Compound & Symmetry & Case & measured & Functional & Remark & Formation energy per atom [eV atom⁻¹] \\
\hline
Au3Zn & R-3m & - & - & PET-OMat-S (machine-learned potential) & - & -0.10 \\
ordered In$_{0.4}$Ga$_{0.6}$As$_{0.6}$Sb$_{0.4}$ & R3m & - & - & MS2 & doubtful: it includes the strain energy of another functional's geometry & -0.14 \\
ordered Mg$_{0.5}$Cd$_{0.5}$Al$_{0.5}$Ga$_{1.5}$Se$_{4}$ & R3m & - & - & DFT (PBEsol) & - & -0.63 \\
AgMg & R-3m & - & AgMg (β-brass type): formation enthalpy -0.191 eV/atom (273 K) & DFT (PBEsol) & - & -0.12 \\
V$_{2}$HfCN$_{2}$ & I4/mmm & - & - & PET-OMat-S (machine-learned potential) & - & -0.94 \\
ordered Ga$_{0.8}$Al$_{0.2}$As & I-4 & - & - & PW91 & doubtful: it includes the strain energy of another functional's geometry & -0.38 \\
MoP & P6$_{3}$/mmc & starting from the NiAs-type structure & - & DFT (PBEsol) & - & -0.71 \\
W$_{3}$Pt$_{2}$Si$_{4}$ & C2/m & - & - & DFT (PBE) & doubtful: it includes the strain energy of another functional's geometry & -0.02 \\
ScGaO$_{3}$ & Pm-3m & - & - & MACE-MPA-0+D3(BJ) (machine-learned potential) & - & -2.25 \\
NaCuRe$_{2}$O$_{8}$ & I-4 & - & - & DFT (PBEsol) & - & -1.50 \\
YAlSe$_{3}$ & R32 & - & - & MACE-MPA-0+D3(BJ) (machine-learned potential) & - & -1.28 \\
KLaZr2O6 & Pmm2 & - & - & DFT (PBEsol) & doubtful: it includes the strain energy of another functional's geometry & -3.30 \\